Cu1 Pt1 Sn2 (space group P$\bar{3}$m1, No. 164), +1.6% biaxial strain parallel to (0001)
functional: DFT-PBEsol
strain component in the direction normal to (0001): -1.205 %

Li4PCl (space group R-3m), -3% biaxial strain in the (0001) plane
functional: DFT-PBEsol
strain component in the direction normal to (0001): 1.187 %

Mg1 Ni1 O6 Ti2 (space group R3, No. 146), -1% biaxial strain parallel to (0001)
functional: DFT-PBEsol
strain component in the direction normal to (0001): 0.837 %

Se3 Ta1 Te1 W1 (space group P3m1, No. 156), -2.4% biaxial strain parallel to (0001)
functional: rev-vdW-DF2
strain component in the direction normal to (0001): 1.034 %